Computed values

We ran WC on ScTiMn4 (F-43m) (-1% biaxial strain in the (111) plane) and found that its net magnetization is 0.3 μ_B/atom. We ran PBEsol on VMo3Ru4 (P-6m2, hexagonal) and found that its net magnetization is 0.1 μ_B/atom.